amorphous Al2O3, In on Al's site, mean over sites / hybrid DFT (HSE06) (remark: this method failed its lab check; a learned potential made the glass; the carrier often lies away from the defect) / transition level above valence band (+1/0) 0.63 eV / transition level below conduction band (+1/0) 4.83 eV
HfSiO4 glass, substitutional Sr on the Hf site, avg. over sites / hybrid DFT (HSE06) (remark: this method failed its lab check; a learned potential made the glass) / transition level above valence band (0/-1) 2.10 eV / transition level below conduction band (0/-1) 3.84 eV / transition level above valence band (-1/-2) 1.63 eV / transition level below conduction band (-1/-2) 4.31 eV / transition level above valence band (0/-2) 1.86 eV / transition level below conduction band (0/-2) 4.08 eV
amorphous Ga2O3, interstitial N, mean over sites / hybrid DFT (HSE06) (remark: this method failed its lab check; a learned potential made the glass) / transition level above valence band (+1/0) 2.25 eV / transition level below conduction band (+1/0) 1.50 eV / transition level above valence band (0/-1) 2.79 eV / transition level below conduction band (0/-1) 0.96 eV / transition level above valence band (-2/-3) 2.62 eV / transition level below conduction band (-2/-3) 1.13 eV
La2O3 glass, Cu in an interstitial position, avg. over sites / DFT (r2SCAN) (remark: the same calculation in HSE06 failed its lab check; a learned potential made the glass) / transition level above valence band (+3/+2) 0.38 eV / transition level above valence band (+2/+1) 0.83 eV / transition level above valence band (+1/0) 3.22 eV / transition level above valence band (0/-1) 2.92 eV / transition level above valence band (+1/-1) 3.07 eV